DFT results

DFT-r2SCAN run on arsenic (As), sheet finished: ionization potential = 5.71 eV